DFT results

HSE06 gives MgGa2Te4 [P21] a calculated Eg (direct) of 2.11 eV.

PBE predicts that LuZnAl [Imma] has a formation energy from the elements of -0.4 eV per atom.